crystal, symmetry, case, functional, remark, surface energy σ [J m⁻²]
(001) K3SiTe3 surface, "C2/m, #12", -, DFT-r2SCAN, -, 0.27
(10-11) Nd2Mn3Cu9As7 surface, "P-6, #174", -, DFT-r2SCAN, -, 0.99
NaGaTe2, I4/mcm, (110) surface, r²SCAN+rVV10, -, 0.29
(151) FeCo3Ge surface, "Cmcm, #63", -, DFT-r2SCAN, -, 2.00
(110) In2BiP surface, "I-42d, #122", -, r²SCAN+rVV10, -, 0.57
(11-23) palmierite-type strontium orthovanadate surface, -, -, r²SCAN+rVV10, -, 0.93
Ca3SbP, Pm-3m, (100) surface, r²SCAN+rVV10, perhaps lowered by a distortion, 0.63
CuNbO3, C2/m, (11-1) surface, DFT-r2SCAN, -, 0.72
(10-10) YCuAl surface, "P-62m, #189", -, DFT-r2SCAN, -, 1.53
(001) potassium tetraselenotungstate surface, "Pnma, #62", -, r²SCAN+rVV10, -, 0.19
(010) PrTiN2 surface, "Pmmn, #59", -, DFT-r2SCAN, -, 1.49
(11-20) ZnAlSbTe surface, "R3m, #160", -, r²SCAN+rVV10, -, 0.60